According to r2SCAN on r2SCAN+rVV10 geometries, the 7-cation-layer α-Al2O3(0001) slab (corundum, R-3c) in vacuum (indexed on a 4.8 × 4.8 × 13.0 Å cell, 2×2 cell, bare, doped with 2 N for O and 1 O vacancy per 78 Å² cell, dopants in the second cation layer) (remark: not checked against measurements; includes a move of the O vacancy to the surface) has an energy of solution of nitrogen from NH3, releasing H2O of 3.794 eV per N and a doping-induced change in the vacuum level difference (dopant-side surface minus opposite surface) of 0.91 eV.
According to LAK on r2SCAN geometries, a Zn atom (bonded to 5 O; 3.13 Å from the defect) at interstitial H (charge +1; as a hydroxyl; nearest metals Ga at 2.4 Å, Ga at 2.4 Å, Ga at 2.6 Å, Zn at 2.7 Å and Zn at 3.1 Å) in amorphous Ga-Zn oxide (Ga:Zn = 5:1) (remark: such values missed their lab check; a learned potential made the glass) has a ⁶⁷Zn quadrupole coupling constant (C_Q) of -26.7 MHz.
At the rev-vdW-DF2 level, the band of the antisymmetric deformation of CH3 bonded to three Ru (the higher in wavenumber of 2 such; one mode per cell) at the reacting site before the step Me* + H* → CH4 (earlier: CH4 dissociates at a bond to H) on clean (0001) surface of ruthenium (lateral cell size 1.0 nm²) (remark: not checked against measurements) shows a per-cell infrared absorption intensity for light polarized normal to the surface of 0.0 km/mol.
According to DFT-PBEsol, the band of the symmetric Rh-Al stretch of Al bonded to two C and three Rh (mixed with the motion of the slab's own bonds; one mode per cell) at the reacting site after the step AlMe3 → AlMe2* + Me* on bare Rh(111) (1.0 nm² cell) (remark: the product may have lower forms) has a ⟨d⟩ of the stretching bonds of 2.444 Å.
At the DFT (r2SCAN) level, a free-standing 2.05 nm diameter [100] nanowire of tantalum phosphide (space group I41md) (modeled as a periodic Ta35P35 cell of 70 atoms) (remark: partly reconstructed from the ideal cut; magnetic here, unlike the bulk, perhaps spuriously) shows an average change in bond distances from the unrelaxed bulk cut to the optimized geometry of -0.3 % and a largest center-to-center distance between atoms across the nanowire of 19.4 Å.
According to DFT (r2SCAN), antimony at the titanium position (Sb_Ti) in titanium tantalum nitride TiTaN2 (space group I41/amd) (atomically ordered alloy) (remark: not checked against measurements) has a Sb impurity formation energy, referenced to bulk Sb and bulk Ti of 8.18 eV.
At the HSE06 ΔSCF level, an O atom (bonded to 2 Si at 1.60 to 1.64 Å with an angle of 142°; 2.7 Å from the defect's centre; 1.7 Å into the Si from the interface) at interstitial O (charge 0; 0.1 Å into the Si from the interface) in a stack of Si(001)–SiO2 interface subjected to a biaxial compression of 1.5% (remark: atoms' shifts narrowly missed their lab check; one small model of the interface) shows a change in the same atom's O 1s binding energy on introducing the defect of 0.30 eV.
At the PBEsol ΔSCF on r2SCAN+rVV10 geometries level, a surface Cu atom (bonded to H and 9 Cu, and to Si of the adsorbate; 0.1 Å above the adsorbate-free surface's top heavy atom) beside the adsorbed product of the step SiH3* → SiH2* + H* (earlier: SiH4 dissociates at its bond to H) on clean (111) surface of copper (surface coverage 1.14 nm⁻²) (remark: its lab check passed, but had no case like this; the product may have lower forms) shows a Cu 2p3/2 core-level binding energy relative to EF (calibrated against one experimental peak) of 933.05 eV and a Cu 2p3/2 binding energy shift relative to the substrate peak of 0.24 eV.
At the r2SCAN on HSE06 geometries level, the iridium interstitial (Ir_i) in beta-silicon nitride (charge +1, spin 1, about S6 symmetry, nucleus: Si with 4 N at 1.71 to 1.76 Å, 2.81 Å from the atom with the most spin, mean of 6 alike) shows an integrated spin magnetization in the atom's Voronoi volume of -0.003 electrons.
According to rev-vdW-DF2//r2SCAN+rVV10, the reaction MgCl2* + en(g) → MgCl2(en)* (en = ethylenediamine) at a top Mg atom (originally bonded to 5 O) on pristine MgO(100) surface (lateral cell area of 1.41 nm²) (remark: not checked against measurements; a state may be metastable) has a reaction energy of ligand uptake of -1.40 eV.
According to HSE06 ΔSCF on r2SCAN geometries, In on Zn's site next to Li on Zn's site in zinc-blende ZnSe (space group F-43m) (charge 0, atom: Se with 2 Zn at 2.45 Å, 1 Li at 2.49 Å and 1 In at 2.55 Å, 2.5 Å from the defect) (remark: such values missed their lab check, which had only other elements) has a binding-energy shift of the Se 3d photoemission peak from its position in the defect-free material of -0.01 eV.
According to DFT (r2SCAN), boron at the silicon position next to chlorine at the carbon position (B_Si–Cl_C) in 4H-silicon carbide (space group P63mc) (4H polytype, charge 0, on the C site with 4 Si at 1.88 to 1.90 Å and the Si site with 4 C at 1.88 to 1.89 Å, atom: Si with 3 C at 1.85 Å and 3 Si at 2.48 to 2.49 Å, 2.6 Å from the defect) has a Si Bader charge q (ground state) of 1.94 e and a Bader charge difference Δq of Si (defective minus pristine crystal) of -0.80 e.
According to DD-RSH-CAM, erbium at the titanium position (Er_Ti) in tetragonal barium titanium oxide (space group P4mm) (remark: the perfect host is probably unstable at 0 K; this charge state isn't settled) has a shortest Er–O separation, defect charge +1 of 2.14 Å, an erbium displacement from the lattice site in the +1 charge state of 0.07 Å, a shortest Er–O separation, defect charge 0 of 2.18 Å, an erbium displacement from the lattice site in the 0 charge state of 0.09 Å, a shortest Er–O separation, defect charge -1 of 2.18 Å and an erbium displacement from the lattice site in the -1 charge state of 0.09 Å.
At the DFT-PBEsol level, the step along [-12-10] on the (10-10) surface of cobalt (space group P63/mmc) (one-layer step derived from non-reconstructed vicinal (30-31), 11.9 Å terraces capped by a narrowly spaced plane pair, second most energetically favorable edge termination at the PBEsol level, its lowest-coordination site being Co with 6 nearest neighbors) shows an E_step(unrelaxed) − E_step(relaxed) per step period of 131 meV, a number of extra broken bonds per step period relative to the terraces (2.92 Å cutoff) of 3, a period along the step edge of 2.45 Å and a step height h of 2.13 Å.
At the binary-encounter-Bethe (BEB) theory on G0W0 levels//ωB97X-D3(BJ) level, gaseous GeF2(OH)2 (name: difluorodihydroxygermane) (remark: not checked against measurements) shows an electron-impact ionization rate constant (Maxwellian EEDF, Te = 2 eV) of 3.6e-17 m³/s, an electron-impact ionization rate constant (Maxwellian EEDF, Te = 3 eV) of 5.3e-16 m³/s, an electron-impact ionization rate constant (Maxwellian EEDF, Te = 5 eV) of 5.5e-15 m³/s and an electron-impact ionization rate constant (Maxwellian EEDF, Te = 10 eV) of 4e-14 m³/s.
According to r2SCAN+rVV10, ferroelectric orthorhombic (Pca2_1) Hf0.5Zr0.5O2(111) sandwiched between short-circuited Ir(111) electrodes (6 cation planes thick, ordered alloy, fcc Ir strained to fit the film, abrupt single-domain model, polarization counted from cubic fluorite, with 1/2 O added and 1/2 H added for each outermost cation at its top interface, polarized away from the top interface, at the interface that the polarization points away from) (remark: not checked against measurements) has an areal density of O-H bonds of 4.4 per nm², a shortest length of O-H bonds of 1.01 Å and a mean length of O-H bonds of 1.02 Å.
At the hybrid DFT (HSE06) level, Ru migration by the interstitial mechanism in anatase TiO2 (space group I41/amd) (path: the lowest for long-range travel, charge +4) (remark: a rival form or path lies close; the supercell may bias an open shell's anisotropy; not checked against measurements) shows a lowest principal value of the migration dipole tensor, P_saddle − ⟨P_ground⟩ with the ground state averaged over its orientations (positive when it dilates the lattice) of -9.6 eV, an intermediate principal value of the saddle-point elastic dipole tensor relative to the orientation-averaged ground state (positive = expansive) of -3.4 eV and a ΔP_max, largest principal elastic dipole of the transition state after subtracting the orientation-averaged ground-state dipole (positive for dilatation of the crystal) of 2.5 eV.
According to HSE06 on r2SCAN geometries, an O atom (bonded to 1 In and 3 Zn; 3.89 Å from the defect) at interstitial H (charge +1; as a hydroxyl; nearest metals Ga at 2.3 Å, In at 2.6 Å, Ga at 2.8 Å, Ga at 2.8 Å and Ga at 2.9 Å) in a-In–Ga–Zn–O with cation ratio In:Ga:Zn = 1:2:1 (remark: such values missed their lab check; a learned potential made the glass) has a ¹⁷O QCC (C_Q) of -2.62 MHz.
At the PBEsol on r2SCAN geometries level, Ge on W's site in amorphous W50Si20N30 (mean over sites) (remark: not checked against measurements; a learned potential made the glass; only 1 site gave a value; sites were chosen for an easy hop of the host's atom) shows an attractive interaction energy with a neighbouring W vacancy (negative if repulsive) of 0.27 eV, a barrier to jump into a neighbouring W vacancy of 1.18 eV and a Q − Q_self for the vacancy hop, with W as the self-diffusing atom (barrier difference less binding) of -1.01 eV.
At the CCSD(T)//ωB97X-D3(BJ) level, the gas-phase ligand exchange MoCp(CO)2(NO) + Al(CH3)3 → Mo(CH3)(CO)2(NO) + Al(CH3)2Cp (remark: not checked against measurements) shows a reaction enthalpy ΔHr (298 K) of 253.4 kJ mol⁻¹.
At the HSE06 on r2SCAN geometries level, a Ga atom (bonded to 4 O; 3.12 Å from the defect) at an O vacancy (charge +2; the missing O was bonded to 4 Ga; nearest metals Ga at 2.2 Å, Ga at 2.3 Å, Ga at 3.1 Å, Ga at 3.1 Å and Ga at 3.1 Å) in amorphous InGaO_x (In/Ga = 1/5) (remark: such values missed their lab check; a learned potential made the glass; includes a lasting rearrangement of the glass) shows a ⁷¹Ga NMR quadrupolar coupling parameter C_Q of 22.6 MHz.
According to r2SCAN ΔSCF on HSE06 geometries, an O atom (bonded to 2 Si at 1.62 to 1.63 Å with an angle of 146°; 4.3 Å from the defect's centre; 3.6 Å into the amorphous SiO2 from the interface) at an O vacancy (charge +2; 6.2 Å into the amorphous SiO2 from the interface) in a stack of monoclinic-phase (001) HfO2 on top of a-SiO2 (remark: atoms' shifts narrowly missed their lab check; one small model of the interface; includes a wider rearrangement of the stack; atoms move off their sites; includes this model's interface dipole; not converged with the cell's size) has an O 1s binding energy shift with respect to the average peak position within the monoclinic HfO2 without the defect of 2.33 eV.
At the G0W0@ωB97X-D3(BJ)//ωB97X-D3(BJ) level, gaseous SiH3(nBu) (name: butylsilane) shows a binding energy of the occupied level numbered 7 from the HOMO, degenerate sets counted once of 13.9 eV, a binding energy of the occupied level numbered 8 from the HOMO, degenerate sets counted once of 14.9 eV, a binding energy of the occupied level numbered 9 from the HOMO, degenerate sets counted once of 16.3 eV, a binding energy of the occupied level numbered 10 from the HOMO, degenerate sets counted once of 17.6 eV and a binding energy of the occupied level numbered 11 from the HOMO, degenerate sets counted once of 19.5 eV.
According to DFT (r2SCAN), the CsCl-type RuAl Σ3 (112)[1-10] symmetric tilt boundary with Al replacing Ru (1.15 solutes per nm² of boundary) (remark: not checked against measurements) has a segregation energy relative to the equivalent site in bulk RuAl (negative if bound), most stable site of -0.51 eV.